DFT results

With DFT-PBEsol, we obtain for alpha-tungsten diphosphide (-1.5% strain applied along the [010] axis) a longest distance from P to its first shell of neighbours of 2.785 Å and a mean transverse strain of 0.288 %.

Calculations on YCd4SbO4 (space group P4/mmm) (at 5 GPa) with DFT-PBE yield a change in volume of -5.726 %.